| Formula | Symmetry | Method | Result |
|---|---|---|---|
| SnTc(PO4)2 | C2/m, monoclinic | r2SCAN shifted to the HSE06 gap | refractive index at 589 nm in a direction 23° from the a axis 1.99; refractive index at 589 nm for light polarized at 23° to b 2.00; index of refraction for c-polarized light (589 nm) 2.14 |
| C5H7I3N2 | P-1, triclinic | r2SCAN+rVV10 shifted to the HSE06 gap | refractive index at 589 nm for light polarized at 44° to b 1.90; refractive index at 589 nm in a direction 12° from the a axis 1.97; refractive index at 589 nm at 10° to the c axis 3.70 |
| RbK2ScV2O8 | P-3m1, trigonal | r2SCAN shifted to the HSE06 gap | ordinary refractive index at 589 nm 1.90; index of refraction for c-polarized light (589 nm) 1.96 |
| RaU2O7 | I41/amd | r2SCAN shifted to the HSE06 gap + SOC | ordinary refractive index at 589 nm 2.17; index of refraction for c-polarized light (589 nm) 1.90 |
| Tl2OsCl4F2 | C2/m, monoclinic | r2SCAN+rVV10 shifted to the HSE06 gap | refractive index at 589 nm at 48° to the c axis 2.06; refractive index for 589 nm light polarised parallel to the b-axis 2.24; refractive index at 589 nm in a direction 39° from the a axis 2.44 |
| triclinic Mg2B2O5 | - | r2SCAN shifted to the HSE06 gap | refractive index at 589 nm in a direction 29° from the a axis 1.58; refractive index at 589 nm at 42° to the c axis 1.64; refractive index at 589 nm for light polarized at 46° to b 1.66 |
| C30H38N6O2 | P-1, triclinic | r2SCAN+rVV10 shifted to the HSE06 gap | index of refraction at 589 nm approximately perpendicular to the bc-plane 0.28; refractive index at 589 nm for light polarized at 47° to b 1.51; refractive index at 589 nm at 21° to the c axis 1.94 |
| parahopeite (Zn3(PO4)2·4H2O) | - | r2SCAN shifted to the HSE06 gap | refractive index at 589 nm for light polarized at 35° to b 1.60; refractive index at 589 nm in a direction 34° from the a axis 1.61; refractive index at 589 nm at 18° to the c axis 1.64 |
| Na3Ce2PrS6 | C2/m | r2SCAN shifted to the HSE06 gap | n(589 nm, E ⊥ ab) 2.05; refractive index for 589 nm light polarised parallel to the b-axis 2.18; n_a(589 nm) 2.18 |
| NiSeO2 | P1, triclinic | r2SCAN+U shifted to the HSE06 gap | refractive index at 589 nm at 7° to the c axis 2.33; refractive index at 589 nm in a direction 43° from the a axis 2.38; refractive index at 589 nm for light polarized at 43° to b 2.72 |
| CsCoF6 | C2/m, monoclinic | r2SCAN+U shifted to the HSE06 gap | refractive index at 589 nm at 25° to the c axis 1.79; refractive index at 589 nm in a direction 60° from the a axis 1.81; refractive index for 589 nm light polarised parallel to the b-axis 1.81 |
| NiP2TeO8 | P21/m, monoclinic | r2SCAN+U shifted to the HSE06 gap | refractive index at 589 nm at 37° to the c axis 1.82; refractive index for 589 nm light polarised parallel to the b-axis 1.91; refractive index at 589 nm in a direction 47° from the a axis 1.94 |
| CsK2BO3 | Pmmn | r2SCAN shifted to the HSE06 gap | n_a(589 nm) 1.67; refractive index for 589 nm light polarised parallel to the b-axis 1.63; index of refraction for c-polarized light (589 nm) 1.68 |
| DyTeI | Pmmn, orthorhombic | r2SCAN+rVV10 shifted to the HSE06 gap | n_a(589 nm) 2.75; refractive index for 589 nm light polarised parallel to the b-axis 2.98; index of refraction for c-polarized light (589 nm) 2.56 |
| FrRa2Ni2F9 | R3m, rhombohedral | r2SCAN+U shifted to the HSE06 gap | ordinary refractive index at 589 nm 1.63; index of refraction for c-polarized light (589 nm) 1.62 |
| Ac2NiO4 | I4/mmm, tetragonal | r2SCAN+U shifted to the HSE06 gap | ordinary refractive index at 589 nm 2.14; index of refraction for c-polarized light (589 nm) 2.17 |
| KTlCr2O8 | P-3, trigonal | r2SCAN shifted to the HSE06 gap | ordinary refractive index at 589 nm 2.14; index of refraction for c-polarized light (589 nm) 2.20 |
| BaHoCo4O7 | Cmc21, orthorhombic | r2SCAN+U shifted to the HSE06 gap | n_a(589 nm) 2.23; refractive index for 589 nm light polarised parallel to the b-axis 2.25; index of refraction for c-polarized light (589 nm) 2.29 |
| Na4USe5 | I4/m, tetragonal | r2SCAN shifted to the HSE06 gap + SOC | ordinary refractive index at 589 nm 3.10; index of refraction for c-polarized light (589 nm) 1.82 |
| Cs2Re2S5 | R-3c, rhombohedral | r2SCAN+rVV10 shifted to the HSE06 gap | ordinary refractive index at 589 nm 2.74; index of refraction for c-polarized light (589 nm) 2.66 |
| TlPuS2 | R-3m, rhombohedral | r2SCAN+rVV10 shifted to the HSE06 gap | ordinary refractive index at 589 nm 2.81; index of refraction for c-polarized light (589 nm) 2.55 |
| C8H5NO8U | C2/c | r2SCAN+rVV10 shifted to the HSE06 gap | refractive index at 589 nm at 15° to the c axis 1.64; refractive index for 589 nm light polarised parallel to the b-axis 1.82; refractive index at 589 nm in a direction 31° from the a axis 1.86 |
| Sr4Hf3ZrO12 | P-1, triclinic | r2SCAN shifted to the HSE06 gap | refractive index at 589 nm at 35° to the c axis 1.99; refractive index at 589 nm for light polarized at 35° to b 1.99; n_a(589 nm) 2.00 |
| Rb2SnAsH | P21/m, monoclinic | r2SCAN+rVV10 shifted to the HSE06 gap | refractive index at 589 nm at 43° to the c axis 2.37; refractive index at 589 nm in a direction 31° from the a axis 2.74; refractive index for 589 nm light polarised parallel to the b-axis 3.44 |
| Sr2NiBr6 | P21/c, monoclinic | r2SCAN+U+rVV10 shifted to the HSE06 gap | refractive index at 589 nm in a direction 5° from the a axis 1.95; refractive index (589 nm, nearly ⊥ ab plane) 1.96; refractive index for 589 nm light polarised parallel to the b-axis 1.96 |
| RbLiZrS3 | Cmcm, orthorhombic | r2SCAN shifted to the HSE06 gap | n_a(589 nm) 2.85; refractive index for 589 nm light polarised parallel to the b-axis 2.37; index of refraction for c-polarized light (589 nm) 2.72 |
| NaOsF8 | P4/nmm | r2SCAN shifted to the HSE06 gap | ordinary refractive index at 589 nm 1.81; index of refraction for c-polarized light (589 nm) 1.79 |
| C24H22O12P4Rb2 | P-1 | r2SCAN+rVV10 shifted to the HSE06 gap | refractive index at 589 nm for light polarized at 6° to b 1.66; refractive index at 589 nm in a direction 21° from the a axis 1.80; refractive index at 589 nm at 24° to the c axis 2.12 |
| FrRbSnO3 | C2/c, monoclinic | r2SCAN shifted to the HSE06 gap | refractive index at 589 nm in a direction 3° from the a axis 1.80; refractive index for 589 nm light polarised parallel to the b-axis 1.84; refractive index (589 nm, nearly ⊥ ab plane) 1.86 |
| CsAc(SeO4)2 | P-3, trigonal | r2SCAN shifted to the HSE06 gap | ordinary refractive index at 589 nm 1.61; index of refraction for c-polarized light (589 nm) 1.64 |
| Sr2Fe2F10·H2O | Cmce | r2SCAN+U shifted to the HSE06 gap | n_a(589 nm) 1.56; refractive index for 589 nm light polarised parallel to the b-axis 1.53; index of refraction for c-polarized light (589 nm) 1.53 |
| BaH2At | Fmmm, orthorhombic | r2SCAN shifted to the HSE06 gap + SOC | n_a(589 nm) 2.15; refractive index for 589 nm light polarised parallel to the b-axis 2.13; index of refraction for c-polarized light (589 nm) 2.10 |